Computed values

optB88-vdW gives wurtzite CuCl a total energy with respect to the NaCl-type structure of -119.5 meV atom⁻¹.